{"compound": "trigonal Sn3Ge4C", "space_group": "P3m1", "system": "under 3 GPa pressure", "method": "DFT (PBEsol)", "minimum optical phonon frequency ω_min at the Γ point (imaginary modes negative) [1/cm]": 23.19}
{"compound": "monoclinic Cu2ZrSe3", "space_group": "C2/m", "method": "hybrid DFT (HSE06)", "mean Se–neighbor distance (4 nearest neighbors) [angstrom]": 2.554}
{"compound": "Ag2CdSiS4", "space_group": "Pmn21", "system": "+1.6% biaxial strain in the (010) plane", "method": "DFT (PBEsol)", "mean atomic volume [Å³ per atom]": 22}
{"compound": "cubic ScRuNiIn", "space_group": "F-43m", "method": "DFT (r2SCAN)", "mean atomic volume [Å³ per atom]": 16}
{"compound": "Cu4Sn", "space_group": "I4/m", "method": "mBEEF", "mean atomic volume [Å³ per atom]": 13}
{"compound": "hexagonal MgB2", "method": "r2SCAN-L", "mean density of states in a window of roughly ±0.2 eV centred on EF [states/eV per atom]": 0.229, "average electron speed at the Fermi level [10⁵ m/s]": 8.243}
{"compound": "tetragonal Au2MnGeSe4", "space_group": "I-42m", "method": "vdW-DF2", "net spin moment [μ_B/atom]": 0.4}
{"compound": "orthorhombic BaCuO2", "space_group": "Cmcm", "method": "DFT (r2SCAN)", "remark": "doubtful: a missing or small moment may come from starting with too little spin, or none", "mean density of states in a window of roughly ±0.2 eV centred on EF [states/eV per atom]": 0.168}
{"compound": "half-Heusler HfRhAs", "space_group": "F-43m", "method": "DFT (PBEsol)", "calculated bandgap energy [eV]": 0.4}
{"compound": "tetragonal CaMgLaAg", "space_group": "P4mm", "method": "BEEF-vdW", "mean atomic volume [Å³ per atom]": 30}
{"compound": "monoclinic K3Co2BiO6", "space_group": "C2/m", "method": "hybrid DFT (HSE06)", "remark": "not the ground state", "calculated bandgap energy [eV]": 2.0}
{"compound": "Mg6ZnO7", "space_group": "I4/mmm", "system": "+1.6% biaxial strain in the (110) plane", "method": "hybrid DFT (HSE06)", "calculated bandgap energy [eV]": 4.5}
{"compound": "hexagonal SbSeBr", "space_group": "P63mc", "method": "HSE06+D3(BJ)", "E_f [eV/atom]": -0.5}
{"compound": "triclinic BaBO3", "space_group": "P1", "system": "under 1.5 GPa pressure", "method": "DFT (r2SCAN)", "c [angstrom]": 7.952, "average nearest-neighbor distance [angstrom]": 1.625, "shortest B–neighbor distance in the first coordination shell [angstrom]": 1.327}
{"compound": "TaSi2", "space_group": "Fddd", "system": "+6.75% shear strain between [100] and [001]", "method": "DFT (PBEsol)", "remark": "without LO-TO splitting", "maximum zone-center phonon frequency (no LO-TO splitting) [1/cm]": 438}
{"compound": "orthorhombic YPt", "space_group": "Cmcm", "method": "DFT (PBEsol)", "electrical resistivity at 300 K [uOhm cm]": 15}
{"compound": "B2 SrTe", "method": "DFT (r2SCAN)", "volumetric mass density [g/cm³]": 5.258, "average nearest-neighbor distance [angstrom]": 3.534, "unit cell dimension a [angstrom]": 4.081, "shortest Sr–X distance (X any atom) [angstrom]": 3.534, "measured": "SrTe (rock-salt, Fm-3m): density 4.83 g/cm³"}
{"compound": "monoclinic PbZnBr2I2", "space_group": "C2/m", "method": "HSE06+D3(BJ)", "incompressibility [GPa]": 21}
{"compound": "Ba3PtO4", "space_group": "I4/mmm", "system": "+1% biaxial strain in the (001) plane", "method": "DFT-LDA", "minimum optical phonon frequency ω_min at the Γ point (imaginary modes negative) [1/cm]": 39.63}
{"compound": "cubic Cs2ZrI6", "space_group": "Fm-3m", "method": "DFT (r2SCAN)", "calculated bandgap energy [eV]": 2.1}
{"compound": "monoclinic LuAlNb2O8", "space_group": "Cm", "method": "DFT (r2SCAN)", "average of the 6 shortest interatomic distances from the Al site [angstrom]": 1.978}
{"compound": "Sb4GaNAs4", "space_group": "I-4", "method": "MVS", "mean density of states in a window of roughly ±0.2 eV centred on EF [states/eV per atom]": 0.033}
{"compound": "orthorhombic GeSi5", "space_group": "Imm2", "system": "under 6 GPa pressure", "method": "TASK", "calculated bandgap energy [eV]": 0.9}
{"compound": "CrB-type ZrPd", "method": "PET-OMAD-S (machine-learned potential)", "minimum optical phonon frequency ω_min at the Γ point (imaginary modes negative) [1/cm]": 103.8}